Formula & Case & Functional & Remark & Transition level below conduction band (+1/-1, between each charge's most stable site, counting only the hydride at -1) [eV] & Transition level below conduction band (+1/-1, between each charge's most stable site) [eV] \\
\hline
interstitial H in amorphous InGaZnO4 (cooled at 3 K/ps) & 168-atom sample no. 6 & DD-PBE0 & a learned potential made the glass; not checked against measurements & -0.66 & -0.35 \\